With r2SCAN+rVV10, we obtain for perovskite CaTiO₃ with 2 Ca replaced by Na and 2 Ti by Nb in a supercell of 8 formula units (single SQS, zero stress, space group P1) (remark: not checked against measurements) an effective coordination number of Ca of 7.7, a largest displacement of Ca from its ideal site of 0.33 Å, a mean bond length of Ti of 1.948 Å, a shortest bond of Ti of 1.831 Å, an effective coordination number of Ti of 5.7 and a largest displacement of Ti from its ideal site of 0.14 Å.